crystal & space group & system & method & result & expt. \\
\hline
TiSrO$_3$ & #38 & - & PBE & mean electronic relative permittivity 6.099; long-wavelength refractive index (mean over directions) 2.470 & TiSrO3 (Pm-3m): electronic permittivity 6.2 (square of refractive index), refractive index 2.417 (at 580 nm) \\
GaLiC & #216 & - & PET-OMAD-S (machine-learned potential) & formation energy 0.11 eV/atom & - \\
BiPdLu & #216 & constrained to the LuNiBi lattice & r2SCAN & mean distance to the nearest neighbour 2.754 Å; mean distance from the Pd site to its 8 nearest neighbours 2.754 Å & - \\
WVTi$_2$Si$_8$ & #21 & - & LAK & density of states within about 0.4 eV of the Fermi level 0.313 states/eV per atom & - \\